Calculated properties

crystal & functional & calculated band-gap energy [eV] \\
\hline
perovskite Ti3AlC & HSE06 hybrid DFT & 0.00 \\